DFT results

Crystal, Symmetry, Method, Electronic permittivity behind the polarons
triclinic H8Si9C4O15F6, P1, r2SCAN meta-GGA, 2.05
In2TiO5, Pnma, perturbation theory for the dielectric response (r²SCAN), 4.96